Computed values

Formula & Symmetry & System & Theory & Result & experiment \\
\hline
tetragonal Al5 Ni4 Ti1 & No. 123 & ε$_{biax}$ = +2% in the (001) plane, all other strains zero & HSE & theoretical band-gap energy 0.00 eV & - \\
monoclinic C$_{7}$H$_{3}$F$_{2}$N & No. 11 & external pressure of 2 GPa & DFT-LDA & average electron effective mass 1.99 m_0 & - \\
monoclinic Ca2 Ga1 Se4 & No. 14 & - & rev-vdW-DF2 & enthalpy of formation -1.33 eV/atom & - \\
cubic Ca1 Sn3 & No. 221 & - & r²SCAN & enthalpy of formation -0.34 eV/atom & formation enthalpy -43 kcal/mol (298 K) \\
trigonal F6 Pt1 Rb2 & No. 164 & - & PET-MAD-S 1.6 (machine-learned potential) & enthalpy of formation -2.42 eV/atom & - \\
tetragonal La1 N4 Rb2 Re1 & No. 82 & - & HSEsol & theoretical direct gap E$_{g}$,dir 2.794 eV & - \\
Hf2TaSe3Te3 & P3m1 & - & TM & average DOS within approximately ±0.2 eV of the Fermi level 0.416 states/eV per atom & - \\
orthorhombic B4 Nb1 Ti2 & No. 71 & - & PET-MAD-S 1.6 (machine-learned potential) & lowest optical phonon frequency at Γ (imaginary shown as negative) 223.4 1/cm & - \\